Within PBE+D3(BJ), a two-dimensional crystal of rhombohedral Ti2Te2P (R-3m) (N = 2 layers) is found to have a cleavage energy E_cl of 0.7 J/m².
A two-dimensional crystal of rhombohedral GaInSSe (R3m) (layer number N = 1) was studied in HSE06@PBE, where its calculated band-gap energy equals 2.7 eV.
The (110) surface of HfZrC2 (P4/mmm) (11.6 Å film) was studied in PW91 (remark: doubtful: it includes the strain energy of another functional's geometry), where its specific surface energy equals 1.6 J/m².
A two-dimensional crystal of Zr3ClF5 was studied in PET-MAD-S 1.6+D3(BJ) (machine-learned potential), where its maximum phonon frequency at Γ (simulation cell) equals 498.3 cm-1.
A Ta-on-Ti substitution (TaTi) in ZrGa2-type Al2Ti (1 out of 12) was studied in GGA-PBE, where its electronic density of states near the Fermi level (within about 0.4 eV) equals 0.478 states/eV per atom.
A slab cut parallel to the (100) plane of CoGe (~11 Å thick, outermost Co replaced by Pt) was studied in GGA-PBEsol, where its mean nearest-neighbor separation equals 2.361 Å, its vertical height h between the lowest and highest atoms equals 10.38 Å and its separation between a replacement atom and the closest atom in the rest of the thin film equals 2.409 Å.
The (100) surface of alpha-cristobalite-like CO2 (P41212) (4.1 Å film) was studied in LDA, where its IP equals 7.9 eV.
Within GGA-PBE, the (010) surface of Fe3CoNi2 (C2/m) (7.2 Å film) is found to have a specific surface energy of 2.4 J/m².